Simulation summary

r2SCAN meta-GGA predicts that interstitial Os in TaSi2 (#180) has a Bader charge of Os of -3.12 e, a magnetic moment of Os of 0 μB, a relaxation volume of 23.5 Å³, a shortest Os-Si distance of 2.22 Å and a shortest Os-Ta distance of 2.73 Å.